Task: estimate the r2SCAN+SOC result for a neutral Mo vacancy (V_Mo) (site 5 of 7) in Nb₃Mo₁₃ [Amm2] (supercell size: 32 atoms, chemical potential limit: Mo-rich) (remark: doubtful: it includes the strain energy of another functional's geometry).
Answer: defect formation enthalpy ΔHf 3.41 eV

Q: What does r²SCAN give for neutral Cu on the Nb site (Cu_Nb) in NbCu₂ [P6₃/mmc] (supercell size: 36 atoms, chemical potential limit: Cu-rich)?
A: The defect formation enthalpy ΔHf is 0.24 eV.

Task: estimate the GGA-PBEsol result for a neutral Cd vacancy (V_Cd) (site 1 of 3) in Mg₂Cd₃Zn₃S₈ [Pm] (32-atom simulation cell, with respect to the elemental phases) (remark: doubtful).
Answer: defect formation enthalpy ΔHf 3.99 eV

Q: What does r²SCAN give for a neutral Sc-on-Au antisite in YScAuAg [F-43m] (32-atom cell, from the pure elements)?
A: The defect formation enthalpy ΔHf is 2.38 eV.

Q: What does GGA-PBEsol give for a neutral Ge vacancy (V_Ge) (site 3 of 7) in Ge₇Si₇C₂ [Cm] (32-atom simulation cell, with respect to the elemental phases) (remark: doubtful: it relaxed to a cell whose proportions differ from the given one's by over 8%)?
A: The defect formation enthalpy ΔHf is 1.20 eV.

Task: estimate the GGA-PBEsol result for a neutral Se vacancy (V_Se) (next to 3 Hg and 1 Zn) in HgZnSe₂ [Pmn2₁] (32-atom simulation cell, with respect to the elemental phases).
Answer: defect formation enthalpy ΔHf 1.65 eV

Task: estimate the vdW-DF result for neutral H at an interstitial site (Hᵢ) in Ti₃NTe [Cmcm] (30-atom simulation cell, with respect to the elemental phases) (remark: doubtful: it includes the strain energy of another functional's geometry).
Answer: defect formation enthalpy ΔHf -0.26 eV

Task: estimate the vdW-DF-cx result for a neutral Ga vacancy (V_Ga) (site 1 of 2) in In₄Ga₂AlP₇ [Cm] (42-atom simulation cell, with respect to the elemental phases) (remark: doubtful: it includes the strain energy of another functional's geometry).
Answer: defect formation enthalpy ΔHf 4.33 eV

Task: estimate the DFT-LDA result for a neutral Au vacancy (V_Au) (4-fold site) in Ba₂Au₃Sn₄Ge [P4̄m2] (30-atom simulation cell, with respect to the elemental phases) (remark: doubtful: it includes the strain energy of another functional's geometry).
Answer: defect formation enthalpy ΔHf 1.21 eV

Task: estimate the DFT-LDA result for a neutral In vacancy (site 3 of 3) in In3Ga2AlP6 [Pm] (24-atom cell, from the pure elements) (remark: doubtful: it includes the strain energy of another functional's geometry).
Answer: defect formation enthalpy ΔHf 4.31 eV

Task: estimate the GGA-PBEsol result for a neutral P interstitial in SrRh2P2 [I4/mmm] (25-atom cell, from the pure elements).
Answer: defect formation enthalpy ΔHf 1.46 eV

Q: What does PET-OMat-S (machine-learned potential) give for neutral Ni on the Sn site (Ni_Sn) (site 3 of 3) in Sr₂PdNi₃Sn₄ [P4̄m2] (30-atom simulation cell, with respect to the elemental phases)?
A: The defect formation enthalpy ΔHf is 1.66 eV.

Q: What does PET-MAD-S 1.6 (machine-learned potential) give for a neutral Sr vacancy (V_Sr) in BaSrMg₄ [F4̄3m] (24-atom simulation cell, with respect to the elemental phases)?
A: The defect formation enthalpy ΔHf is 1.62 eV.

Q: What does r²SCAN give for a neutral Al vacancy (V_Al) (site 1 of 2) in MgLa₁₂Al₃ [P4/mmm] (32-atom simulation cell, with respect to the elemental phases)?
A: The defect formation enthalpy ΔHf is 2.65 eV.

Q: What does r2SCAN+SOC give for a neutral Ge vacancy in La3In4Ge [I4/mcm] (32-atom cell, from the pure elements) (remark: doubtful: it includes the strain energy of another functional's geometry)?
A: The defect formation enthalpy ΔHf is 0.95 eV.

Q: What does MACE-MPA-0 (machine-learned potential) give for neutral Al on the Zn site (Al_Zn) in Ti₂ZnAl [P4/mmm] (32-atom simulation cell, with respect to the elemental phases)?
A: The defect formation enthalpy ΔHf is -0.41 eV.

Q: What does PET-OMat-S (machine-learned potential) give for a neutral Ti-on-Nb antisite in Ti3TaNb2Ru6 [P-3m1] (36-atom cell, from the pure elements)?
A: The defect formation enthalpy ΔHf is -1.22 eV.

Task: estimate the r2SCAN+D4 result for a neutral S vacancy (V_S) in FrAg₃S₂ [P3̄m1] (36-atom simulation cell, with respect to the elemental phases) (remark: doubtful: it includes the strain energy of another functional's geometry).
Answer: defect formation enthalpy ΔHf 2.50 eV

Q: What does HSE give for a neutral Sb vacancy (V_Sb) (site 6 of 6) in In₆AlPSb₆ [P1] (28-atom simulation cell, with respect to the elemental phases) (remark: doubtful: it includes the strain energy of another functional's geometry)?
A: The defect formation enthalpy ΔHf is 2.87 eV.

Q: What does rev-vdW-DF2 give for neutral C at an interstitial site (Cᵢ) in NbMo₈ [I4/mmm] (supercell size: 27 atoms, chemical potential limit: Nb-rich) (remark: doubtful: it includes the strain energy of another functional's geometry)?
A: The defect formation enthalpy ΔHf is 1.04 eV.

Task: estimate the r²SCAN result for a neutral Se vacancy (V_Se) (next to 3 Cu and 1 In) in Cu₂InSe₂S [Cc] (36-atom simulation cell, with respect to the elemental phases).
Answer: defect formation enthalpy ΔHf 1.99 eV

Task: estimate the GGA-PBEsol result for a neutral C vacancy in Si4CGe3 [P-4m2] (64-atom cell, from the pure elements).
Answer: defect formation enthalpy ΔHf -0.11 eV

Q: What does HSE give for a neutral Ir vacancy (V_Ir) (next to 12 Ir) in Ir₃Ni [P4/mmm] (supercell size: 32 atoms, chemical potential limit: Ir-rich) (remark: doubtful: it includes the strain energy of another functional's geometry)?
A: The defect formation enthalpy ΔHf is 2.59 eV.

Q: What does r2SCAN+SOC give for a neutral C vacancy (Vac_C) (next to 3 V and 3 Zr) in ZrV₃C₄ [R3̄m] (32-atom simulation cell, with respect to the elemental phases)?
A: The defect formation enthalpy ΔHf is 0.52 eV.

Q: What does HSE give for a neutral Cu vacancy (V_Cu) in HfCu₂Al [P6₃/mmc] (32-atom simulation cell, with respect to the elemental phases) (remark: doubtful: it includes the strain energy of another functional's geometry)?
A: The defect formation enthalpy ΔHf is 1.33 eV.

Task: estimate the HSE result for a neutral La vacancy in LaIr3Ni2 [P6/mmm] (36-atom cell, from the pure elements) (remark: doubtful: it includes the strain energy of another functional's geometry).
Answer: defect formation enthalpy ΔHf 7.12 eV

Q: What does DFT-LDA give for a neutral Pt vacancy (V_Pt) (next to 2 Pt and 8 Ti) in Ti₃Pt₅ [P4/mmm] (supercell size: 32 atoms, chemical potential limit: Pt-rich) (remark: doubtful: it includes the strain energy of another functional's geometry)?
A: The defect formation enthalpy ΔHf is 3.07 eV.

Q: What does HSE give for neutral Ti on the Nb site (Ti_Nb) (next to 8 Nb) in TiTa₂Nb₅ [I4/mmm] (32-atom simulation cell, with respect to the elemental phases) (remark: doubtful: it includes the strain energy of another functional's geometry)?
A: The defect formation enthalpy ΔHf is 0.36 eV.

Task: estimate the r²SCAN result for a neutral Ir vacancy (V_Ir) in La₃IrAu [Cmcm] (30-atom simulation cell, with respect to the elemental phases).
Answer: defect formation enthalpy ΔHf 2.42 eV

Task: estimate the GGA-PBEsol result for a neutral Zr vacancy (V_Zr) (site 2 of 3) in Hf₅Zr₃C₈ [P3m1] (48-atom simulation cell, with respect to the elemental phases).
Answer: defect formation enthalpy ΔHf 8.44 eV

Q: What does r2SCAN+D3(BJ) give for a neutral N vacancy (V_N) in Ti₃GeN [Cmcm] (30-atom simulation cell, with respect to the elemental phases)?
A: The defect formation enthalpy ΔHf is 4.80 eV.

Task: estimate the r²SCAN result for a neutral Pb vacancy (V_Pb) (site 1 of 3) in Pb₄Sn₄Se₃Te₅ [Cm] (32-atom simulation cell, with respect to the elemental phases).
Answer: defect formation enthalpy ΔHf 1.49 eV